DFT results

* rhombohedral yttrium oxide fluoride (space group R-3m, #166), copper at an interstitial site: r2SCAN with HSE06 band edges (remark: a lower state may be missing; less sure for a partly filled d or f shell; the host's gap may be too narrow) transition level above valence band (+2/+1) 1.63 eV, transition level below conduction band (+2/+1) 5.01 eV, transition level above valence band (+1/-1) 5.34 eV, transition level below conduction band (+1/-1) 1.30 eV
* amorphous InGaZnO4 of low density (5.24 g/cm³), O atom (bonded to 1 In and 2 Ga; 2.91 Å from the defect) at interstitial H (charge +1; as a hydroxyl; nearest metals Zn at 2.4 Å, In at 2.5 Å, In at 2.7 Å, In at 2.7 Å and Zn at 3.6 Å): LAK on r2SCAN geometries (remark: such values missed their lab check; a learned potential made the glass) quadrupole coupling C_Q of ¹⁷O 4.69 MHz
* reaction Al(C2H5)(dmap)* → Al(C2H5)* + dmap* on Al/Ni-terminated NiAl(110), dmap: 1-dimethylamino-2-propoxide: r2SCAN+rVV10//rev-vdW-DF2 (remark: this method puts whole depositions too far uphill) reaction energy (each species adsorbed separately) 0.83 eV
* Mo(110)/monoclinic HfO2(010)/Mo(110) heterostructure with 5.6 added O atoms per nm² and Al replacing one Hf atom, 5.4 Å from the electrode's outer plane at interface 1, in the monoclinic HfO2, at a site bonded to 7 O, 9.4×10¹³ per cm²: LAK (remark: one site in one model; not checked against measurements) formation energy at the electrode's Fermi level (against fcc Al and hcp Hf) 2.48 eV
* the gas-phase reaction Si2H6 + H2O → SiH3(OH) + SiH4: PBE0-D3(BJ) (remark: not checked against measurements; the barrier from the reactants' complex may be much higher) activation enthalpy at 298 K (one step, from separated reactants) 153.0 kJ/mol, activation entropy at 298 K and 1 bar (one step, from separated reactants) -127 J/(mol K)
* the gas-phase ion-pair formation e⁻ + GeClBr → GeBr⁺ + Cl⁻ + e⁻: CCSD(T)//ωB97X-D3(BJ) (remark: not checked against measurements) thermochemical threshold energy at 0 K 7.75 eV
* cubic indium monophosphide (space group F-43m, #216), silicon substituting for phosphorus, net spin 1 μB at charge 0 and 0 μB at charge -1: DD-r2SCAN mass-weighted displacement ΔQ between the charge states (0/-1) 1.75 amu^½ Å, largest displacement of an atom between the charge states (0/-1) 0.07 Å
* amorphous In-Ga-Zn-O (In:Ga:Zn = 2:1:1), Ga atom (neighbours O at 1.79, 1.85, 1.87 and 1.88 Å; nearest metal In at 2.99 Å), defect-free, quenched sample 7: HSE06 ΔSCF on r2SCAN geometries (remark: not checked against measurements; a learned potential made the glass) core-level Ga 2p binding-energy shift (relative to its element's mean in the defect-free film) -0.10 eV